Calculations on the (010) surface plane of TaNbN in P2$_{1}$/m (9.3 Å film) with HSE12 yield a DOS near E$_{F}$ (about ±0.2 eV) of 0.272 states/eV per atom. With DFT (LDA), we obtain for the (110) surface plane of TiV$_{5}$Mn$_{4}$ in P4/mmm (8.1 Å film) a DOS near E$_{F}$ (about ±0.2 eV) of 0.978 states/eV per atom. Calculations on the (11$\bar{2}$0) surface plane of RuNiCu$_{2}$ in R3m (6.4 Å film) with DFT-PBEsol yield a DOS near E$_{F}$ (about ±0.2 eV) of 1.053 states/eV per atom, a spin polarization ratio near the Fermi energy of -11.06 % and a highest spin magnetic moment among all atomic sites of 0.394 Bohr magnetons. Calculations on the (010) surface plane of TiRu$_{3}$P$_{2}$ in Pmc2$_{1}$ (6.8 Å film) with r²SCAN+D3(BJ) (remark: doubtful: the average over energy may be far from the value at the Fermi level itself, and can even change the other way) yield a DOS near E$_{F}$ (about ±0.2 eV) of 0.550 states/eV per atom. With DFT (r2SCAN), we obtain for the (100) surface of Mg5Zn4 in I4/mmm (8.7 Å film) (remark: doubtful) a DOS near E$_{F}$ (about ±0.2 eV) of 0.446 states/eV per atom. With DFT (r2SCAN), we obtain for Ru$_{3}$Ir in Pmmn a DOS near E$_{F}$ (about ±0.2 eV) of 0.803 states/eV per atom. With DFT (r2SCAN), we obtain for the (110) surface plane of orthorhombic palladium monosilicide (4.4 Å film) (remark: doubtful) a DOS near E$_{F}$ (about ±0.2 eV) of 0.378 states/eV per atom. Calculations on the (10-10) surface of MnSn in P6/mmm (7.7 Å film) with hybrid DFT (HSE06) yield a DOS near E$_{F}$ (about ±0.2 eV) of 0.507 states/eV per atom, a spin polarization ratio near the Fermi energy of -33.24 % and a highest spin magnetic moment among all atomic sites of 4.176 Bohr magnetons. Calculations on a (110)-oriented slab of ordered SrMg$_{0.5}$Zn$_{0.5}$ (about 14 Å thick (on the ordered crystal's own axes), with Ag for the outermost Zn) with DFT-PBEsol yield a DOS near E$_{F}$ (about ±0.2 eV) of 0.800 states/eV per atom. With hybrid DFT (HSE06), we obtain for Ti$_{2}$TaNi in P4/mmm a DOS near E$_{F}$ (about ±0.2 eV) of 0.523 states/eV per atom and a ⟨v$_{F}$⟩ of 3.601 10⁵ m/s. Calculations on the (110) surface plane of Mg$_{3}$HfNi$_{4}$ in P4/mmm (8.7 Å film) with GAM yield a DOS near E$_{F}$ (about ±0.2 eV) of 0.602 states/eV per atom. With HISS+SOC, we obtain for the (100) surface plane of LaRuCoB$_{2}$ in I$\bar{4}$m2 (11.3 Å film) a DOS near E$_{F}$ (about ±0.2 eV) of 0.307 states/eV per atom. Calculations on a (110) film of YAg2In (about 10 Å thick, with Cu for the outermost Ag) with DFT-PBEsol yield a DOS near E$_{F}$ (about ±0.2 eV) of 0.544 states/eV per atom. With DFT (r2SCAN), we obtain for the (100) surface of Fe2Co5Si in Pbam (7.2 Å film) a DOS near E$_{F}$ (about ±0.2 eV) of 0.531 states/eV per atom, a spin polarization ratio near the Fermi energy of -44.31 % and a highest spin magnetic moment among all atomic sites of 3.232 Bohr magnetons. Calculations on the (110) surface plane of Zr$_{2}$MnCu in P4/mmm (9.0 Å film) with hybrid DFT (HSE06) yield a DOS near E$_{F}$ (about ±0.2 eV) of 0.613 states/eV per atom. Calculations on TaCo$_{2}$Ni in I$\bar{4}$m2 with OFR2 yield a DOS near E$_{F}$ (about ±0.2 eV) of 0.586 states/eV per atom, a ⟨v$_{F}$⟩ of 3.108 10⁵ m/s, a spin polarization ratio near the Fermi energy of -35.12 % and a highest spin magnetic moment among all atomic sites of 1.051 Bohr magnetons.